crystal  space group  system  theory  remark  result  expt.
zinc silicate phase II  -  -  GW (G₀W₀@r2SCAN)  -  computed band gap 5.8 eV  Zn2SiO4 (willemite, R-3): band gap = 5.4 eV
FeIrO6Sc  P-31c  -  r2SCAN+U  -  field gradient Vzz (Ir) 1.76 ×10²¹ V/m²; field gradient's asymmetry (Ir) 0.00; quadrupole coupling size (Ir) 34.7 MHz; highest NQR line (Ir) 17.3 MHz  -
orthorhombic BiInO3(100)/cubic CdTe(110) junction  -  -  r2SCAN+rVV10 with HSE06 band edges  this method missed its lab check  conduction offset (film less substrate) 0.72 eV  -
AlPd9V2  P4/mmm  -  r2SCAN with spin–orbit coupling  -  orbital moments (spins along c, V) 0.001 μB; orbital moments (spins along a, V) 0.005 μB  -
Ag2HgGeTe3S  Cm  Te vacancy, site 4b at 0.38 0.27 0.28  hybrid DFT (HSE06)  -  transition level above valence band (0/-1) 0.60 eV; transition level below conduction band (0/-1) 0.15 eV; transition level above valence band (-1/-2) 0.61 eV; transition level below conduction band (-1/-2) 0.14 eV  -
Ga2Th  P6/mmm  electrons  HSE06 with spin–orbit coupling  -  Seebeck coefficient at 300 K (doping 1e+18 per cm³) -40 μV/K; Seebeck coefficient at 300 K (doping 1e+19 per cm³) -40 μV/K; Seebeck coefficient at 300 K (doping 1e+20 per cm³) -38 μV/K; Seebeck coefficient at 300 K (doping 1e+21 per cm³) -28 μV/K  -
ZnAl2Se4  Fd-3m  electrons  HSE06 with spin–orbit coupling  -  Seebeck coefficient at 300 K (doping 1e+18 per cm³) -416 μV/K; Seebeck coefficient at 300 K (doping 1e+19 per cm³) -238 μV/K; Seebeck coefficient at 300 K (doping 1e+20 per cm³) -112 μV/K; Seebeck coefficient at 300 K (doping 1e+21 per cm³) -29 μV/K  -
ScHf2Co3  P4/mmm  -  r2SCAN with spin–orbit coupling  -  orbital moments (spins along c, Hf) -0.024 μB; orbital moments (spins along a, Sc) -0.009 μB; orbital moments (spins along a, Hf) -0.018 μB  -